Simulation summary

1. CaMgTi4O10 (Amm2), +0.5% uniaxial strain along [001]: HSE lattice constant a 11.42 Å, lattice constant b 3.717 Å, lattice constant c 10.53 Å, density 3.092 g/cm³, mean distance to the nearest neighbour 1.833 Å, shortest distance from O to its first shell of neighbours 1.652 Å
2. AuAlSe$_{2}$ (R3m, rhombohedral): vdW-DF-cx computed band gap 0.0 eV
3. NiAgSn6 (R-3): r²SCAN density of states within about 0.2 eV of the Fermi level 0.424 states/eV per atom
4. AgAlGeS$_{4}$ (I$\bar{4}$, tetragonal): HSE (remark: doubtful: it includes the strain energy of another functional's geometry) energy of formation -0.7 eV per atom